Simulation summary

BaHfN2 [P4/nmm]
functional: r²SCAN+rVV10
density ρ: 8.05 g/cc
cohesive energy: 6.27 eV/atom

RaBaFe4O8 [P-31m]
functional: r²SCAN+U
average volume per atom: 16.0 A^3/atom

MgNiF6 [R-3], compare: mixture
functional: RPBE against the same mixture
RPBE formation energy with respect to the mixture of competing phases: -80 meV per atom

ScOI [Pmmn]
functional: HSE06+D3
total magnetic moment per atom: 0.00 Bohr magnetons per atom

SrPd2Ge2 [I4/mmm]
functional: PBEsol
density ρ: 7.62 g/cc
Fermi-level density of states: 0.56 per eV per atom

tetragonal sodium thioantimonate [P-42_1c]
functional: r2SCAN
density ρ: 2.84 g/cc
formation energy with respect to competing phases: -15 meV per atom
cohesive energy: 3.14 eV/atom

NaSO3F·H2O [Cc]
functional: r²SCAN+rVV10
E_f: -1.64 eV/atom

SrCa2H4Te [P4mm]
functional: r2SCAN
E_f: -0.97 eV/atom

K2ZnTe2 [P-4m2]
functional: r2SCAN
density ρ: 3.98 g/cc
formation energy with respect to competing phases: 110 meV per atom
cohesive energy: 2.48 eV/atom

BaCu2SiP3 [Ama2], ISPIN = 1
functional: r2SCAN
average volume per atom: 19.4 A^3/atom

Ag5Pb2O6 [C2/m]
functional: r2SCAN
density ρ: 8.53 g/cc
formation energy with respect to competing phases: 98 meV per atom
cohesive energy: 3.32 eV/atom
Fermi-level density of states: 0.22 per eV per atom

cubic K2LiAlF6 [Fm-3m]
functional: r²SCAN0
total magnetic moment per atom: 0.00 Bohr magnetons per atom

LiGd2MgAl2 [C2/m]
functional: r2SCAN
E_f: -0.29 eV/atom

AgO (silver(II) oxide) [Pm-3n]
functional: PBE
density ρ: 7.62 g/cc
formation energy with respect to competing phases: 76 meV per atom
cohesive energy: 2.85 eV/atom
Fermi-level density of states: 0.80 per eV per atom
expt.: AgO (P21/c): density = 7.483 g/cm³ (298 K)

Ca4Bi2O [I4/mmm]
functional: r²SCAN+rVV10
modulus of elasticity in shear: 35 GPa
Young's modulus: 85 GPa

TaNb2Bi3 [Cmme]
functional: PBE
E_f: 0.04 eV/atom

theta-tantalum nitride
functional: r2SCAN
density ρ: 15.03 g/cc
formation energy with respect to competing phases: 22 meV per atom
cohesive energy: 7.71 eV/atom
Fermi-level density of states: 0.03 per eV per atom
expt.: TaN (hexagonal, P-62m): density = 14.1 g/cm³ (directly measured, not X-ray density), cohesive energy = 7.8 eV per atom (atomization enthalpy at 298 K, thermochemical cycle)

K2Cu3InS4 [C222]
functional: PBE
average volume per atom: 21.4 A^3/atom

cubic perovskite cesium magnesium fluoride
functional: HSE06
theoretical E_g (direct): 9.09 eV

AgRuCl6 [R-3]
functional: r2SCAN
density ρ: 3.77 g/cc
formation energy with respect to competing phases: -8 meV per atom
cohesive energy: 2.78 eV/atom

K2MnF6 (potassium hexafluoromanganate(IV)) [Fm-3m]
functional: r2SCAN
E_f: -3.00 eV/atom

Li5ScS4 [R-3m], ISPIN = 1
functional: r2SCAN
average volume per atom: 16.9 A^3/atom

CsCu2Se3 [Cmcm]
functional: r2SCAN
average volume per atom: 26.9 A^3/atom

ZrCo3BeB [P6/mmm]
functional: r2SCAN
B_0: 186 GPa